Calculated properties

compound; case; functional; remark; Hf 4f7/2 binding energy (referenced to the vacuum level of the adsorbate-free surface, calibrated to one measured line) [eV]
clean monoclinic HfO₂(001) surface; "surface Hf atom (bonded to 6 O, and to C of the adsorbate; 0.8 Å below the adsorbate-free surface's top heavy atom) beside reacted AlMe3 (split into C2H6Al (on Hf and O) and CH3 (on Hf)), surface concentration Γ = 0.95 nm⁻²"; PBEsol ΔSCF on r²SCAN+rVV10 geometries; "its lab check passed, but had no case like this; the surface is metastable, as it has a lower form; its calibration, in a metal, may not carry over; other products may be lower; less sure for a transition metal in a compound"; 21.82